Calculated properties

Calculations on a neutral Pd antisite on the Sb site (site 2 of 2) in GaPd₁₂Sb₃ (space group P4/mmm, No. 123) (32-atom cell, μ_i = μ_i(pure element)) with PET-OMAD-S (machine-learned potential) yield a defect formation energy of 1.28 eV. Calculations on a neutral Se-site vacancy (site 7 of 9) in Pt₃SSe₉Sn₂ (space group P3m1, No. 156) (45-atom cell, μ_i = μ_i(pure element)) with MACE-MPA-0+D3(BJ) (machine-learned potential) yield a defect formation energy of 1.44 eV. Calculations on a neutral Nb-site vacancy (next to 14 Nb) in InNb₅ (space group P4/mmm, No. 123) (indium-rich, 24 atoms/cell) with r2SCAN yield a defect formation energy of 4.02 eV. With HSE06, we obtain for a neutral Au antisite on the As site in As₂AuCs₃K₂ (space group R3̄m, No. 166) (32-atom cell, μ_i = μ_i(pure element)) a defect formation energy of 2.06 eV.